Calculated properties

H_Mo in Mo3Si(110) (Si-terminated, site depth 2.4 Å), vacancy formation included, H at the side of the vacancy
functional: rev-vdW-DF2
height of the hydrogen atom over the uppermost atoms of the pristine surface: -1.72 Å
off-centre displacement of the hydrogen atom: 1.18 Å
minimum H–Mo interatomic distance: 1.83 Å
minimum H–Si interatomic distance: 2.00 Å
q_Bader(H): -0.33 e
greatest distance moved by a host atom: 0.50 Å